DFT results

Ge in place of one Ni atom 0.1 Å below the Ni/Si-terminated NiSi(010) surface, axes b < a < c, Ge relaxes off the site | rev-vdW-DF2 | height of Ge above the clean surface's top atoms: 0.73 Å | displacement of Ge from the lattice site: 1.08 Å | distance from Ge to the nearest Ni: 2.43 Å | distance from Ge to the nearest Si: 2.63 Å | Bader charge of Ge: 0.10 e | largest displacement of a host atom: 1.00 Å